Computed values

amorphous InZnO_x (In/Zn = 2/1), H atom (neighbours In at 1.81 Å (which has 4 O), In at 2.16 Å (5 O); nearest O at 2.44 and 2.71 Å) at an O vacancy holding two H (charge 0; as two H on metals; the missing O was bonded to 4 In; nearest metals In at 2.1 Å, In at 2.3 Å, In at 2.4 Å, In at 2.8 Å and Zn at 3.7 Å); HSE06 on r²SCAN geometries (remark: such values missed their lab check, which had only other elements; a learned potential made the glass); quadrupole coupling C_Q of ²H 0.057 MHz; field-gradient asymmetry η 0.18
amorphous Ga-Zn oxide (Ga:Zn = 1:1), H atom (neighbours Ga at 1.60 Å (which has 3 O), Zn at 1.75 Å (3 O); nearest O at 2.67 and 2.68 Å) at interstitial H (charge -1; as H on metal; nearest metals Ga at 1.6 Å, Zn at 1.7 Å, Zn at 2.7 Å, Ga at 2.7 Å and Ga at 3.2 Å); r2SCAN (remark: such values missed their lab check, which had only other elements; a learned potential made the glass; usually not the lowest form at this charge; includes a lasting rearrangement of the glass); quadrupole coupling C_Q of ²H 0.093 MHz; field-gradient asymmetry η 0.12
amorphous In-Ga-Zn oxide (In:Ga:Zn = 1:3:6), H atom (neighbours Zn at 1.71 Å (which has 3 O), Zn at 1.76 Å (4 O), Zn at 1.93 Å (4 O); nearest O at 2.40 and 2.54 Å) at interstitial H (charge -1; as H on metal; nearest metals Zn at 1.7 Å, Zn at 1.8 Å, Zn at 1.9 Å, Zn at 2.4 Å and Ga at 3.1 Å); LAK on r²SCAN geometries (remark: such values missed their lab check, which had only other elements; a learned potential made the glass; usually not the lowest form at this charge; includes a lasting rearrangement of the glass); quadrupole coupling C_Q of ²H 0.037 MHz; field-gradient asymmetry η 0.85
amorphous multicomponent oxide with In, Ga and Zn cations in a mole ratio of 2:1:3, H atom (neighbours In at 1.97 Å (which has 5 O), In at 1.97 Å (5 O); nearest O at 2.57 and 2.58 Å) at an O vacancy holding one H (charge -1; as H on metal; the missing O was bonded to 3 In and 1 Zn; nearest metals In at 2.0 Å, In at 2.1 Å, Zn at 2.4 Å, Zn at 3.2 Å and Zn at 3.2 Å); r2SCAN (remark: such values missed their lab check, which had only other elements; a learned potential made the glass; it may ionize in a larger cell; metals trap two of the electrons, and in HSE06 such forms are almost never as stable as charge +1; includes a lasting rearrangement of the glass); quadrupole coupling C_Q of ²H 0.054 MHz; field-gradient asymmetry η 0.14
amorphous multicomponent oxide with In, Ga and Zn cations in a mole ratio of 1:2:1, H atom (neighbours Ga at 1.60 Å (which has 3 O), Zn at 1.99 Å (4 O); nearest O at 2.63 and 2.73 Å) at an O vacancy holding one H (charge +1; as H on metal; the missing O was bonded to 2 Ga and 1 Zn; nearest metals Ga at 1.7 Å, Zn at 2.2 Å, Ga at 2.9 Å, Ga at 3.0 Å and Zn at 3.3 Å); r2SCAN (remark: such values missed their lab check, which had only other elements; a learned potential made the glass; includes a lasting rearrangement of the glass); quadrupole coupling C_Q of ²H 0.075 MHz; field-gradient asymmetry η 0.10
amorphous In-Ga oxide (In:Ga = 1:2), H atom (of a hydroxyl; nearest O at 0.994 and 1.71 Å; its O has Ga at 2.02 Å (which has 6 O), In at 2.26 Å (5 O), In at 2.35 Å (7 O)) at interstitial H (charge -1; as a hydroxyl; nearest metals Ga at 2.3 Å, Ga at 2.5 Å, In at 2.5 Å, Ga at 2.9 Å and In at 3.0 Å); r2SCAN (remark: such values missed their lab check, which had only other elements; a learned potential made the glass; metals trap two of the electrons, and in HSE06 such forms are almost never as stable as charge +1; includes a lasting rearrangement of the glass); quadrupole coupling C_Q of ²H 0.206 MHz; field-gradient asymmetry η 0.08
amorphous multicomponent oxide with In, Ga and Zn cations in a mole ratio of 5:1:3, H atom (of a hydroxyl; nearest O at 1.023 and 1.54 Å; its O has In at 2.24 Å (which has 5 O), In at 2.25 Å (6 O), In at 2.26 Å (5 O)) at an O vacancy holding two H (charge +2; as one H on metal and a hydroxyl; the missing O was bonded to 2 In and 2 Zn; nearest metals In at 1.9 Å, Zn at 2.1 Å, Zn at 2.2 Å, In at 2.6 Å and Zn at 3.7 Å); HSE06 on r²SCAN geometries (remark: such values missed their lab check, which had only other elements; a learned potential made the glass); quadrupole coupling C_Q of ²H 0.144 MHz; field-gradient asymmetry η 0.03
glassy In2O3, H atom (neighbours In at 1.87 Å (which has 5 O), In at 2.08 Å (3 O), In at 2.38 Å (5 O); nearest O at 2.48 and 2.66 Å) at an O vacancy holding one H (charge -1; as H on metal; the missing O was bonded to 3 In; nearest metals In at 1.7 Å, In at 1.9 Å, In at 2.2 Å, In at 3.3 Å and In at 3.7 Å); LAK on r²SCAN geometries (remark: such values missed their lab check, which had only other elements; a learned potential made the glass; the structure isn't a minimum in HSE06; it may ionize in a larger cell; metals trap two of the electrons, and in HSE06 such forms are almost never as stable as charge +1); quadrupole coupling C_Q of ²H 0.041 MHz; field-gradient asymmetry η 0.47